cubic Ru2Zn3 in P4132, no. 213 by r²SCAN -> unscreened Drude ħω_p 2.46 eV, ħω of the lowest plasmon 14.73 eV, solar absorptance at zero transmittance 42 %, luminous transmittance T_lum for a 10 nm thin film 16 %, avg. Im ε_inter for λ from 800 to 2500 nm 36
tetragonal Ni6InAs in P4/mmm, no. 123 by r²SCAN -> unscreened Drude ħω_p 2.39 eV, ħω of the lowest plasmon 17.07 eV, LSPR quality factor −ε′/ε″ (λ = 633 nm) 0.70, solar absorptance at zero transmittance 35 %, luminous transmittance T_lum for a 10 nm thin film 26 %, spectral width of the indefinite-permittivity range 0.00 eV